Compound	Symmetry	Functional	Result
Pd2InAl	P4/mmm	r2SCAN meta-GGA	product of resistivity and electron mean free path along the least favourable axis 12.0 ×10⁻¹⁶ Ω m²
LaNi2Zn	R-3m	r2SCAN meta-GGA	product of resistivity and electron mean free path along the least favourable axis 25.1 ×10⁻¹⁶ Ω m²
MgCo4In6	I-42m	r2SCAN meta-GGA	product of resistivity and electron mean free path along the least favourable axis 104 ×10⁻¹⁶ Ω m²
TiTa3B8	P6/mmm	r2SCAN meta-GGA	product of resistivity and electron mean free path along the least favourable axis 10.9 ×10⁻¹⁶ Ω m²
YSc3Fe8	R3m	r2SCAN meta-GGA	product of resistivity and electron mean free path along the least favourable axis 16.0 ×10⁻¹⁶ Ω m²; charge-current spin polarization Pj 51 %
SrSc4Mg5	P4/mmm	r2SCAN meta-GGA	product of resistivity and electron mean free path along the least favourable axis 33.0 ×10⁻¹⁶ Ω m²; charge-current spin polarization Pj 12 %
SrNbGe3	P63/mmc	r2SCAN meta-GGA	product of resistivity and electron mean free path along the least favourable axis 33.6 ×10⁻¹⁶ Ω m²
ZrNb3	Immm	r2SCAN meta-GGA	product of resistivity and electron mean free path along the least favourable axis 6.80 ×10⁻¹⁶ Ω m²
Ta2P	Pnnm	r2SCAN meta-GGA	product of resistivity and electron mean free path along the least favourable axis 32.4 ×10⁻¹⁶ Ω m²
VCr5Ir6	Immm	r2SCAN meta-GGA	product of resistivity and electron mean free path along the least favourable axis 17.1 ×10⁻¹⁶ Ω m²
Ba3Zn2Al4	P-6m2	r2SCAN meta-GGA	product of resistivity and electron mean free path along the least favourable axis 233 ×10⁻¹⁶ Ω m²; charge-current spin polarization Pj -4 %
W2RhPt6	C2/m	r2SCAN meta-GGA	product of resistivity and electron mean free path along the least favourable axis 18.4 ×10⁻¹⁶ Ω m²
Mn5Fe5C4	P1	r2SCAN meta-GGA	product of resistivity and electron mean free path along the least favourable axis 24.8 ×10⁻¹⁶ Ω m²; charge-current spin polarization Pj 37 %
CrIrO4	I41md	r2SCAN+U	product of resistivity and electron mean free path along the least favourable axis 61.0 ×10⁻¹⁶ Ω m²
Sr2Pd3GaGe4	P-4m2	r2SCAN meta-GGA	product of resistivity and electron mean free path along the least favourable axis 30.3 ×10⁻¹⁶ Ω m²
Mg3Zr	P4/mmm	r2SCAN meta-GGA	product of resistivity and electron mean free path along the least favourable axis 44.3 ×10⁻¹⁶ Ω m²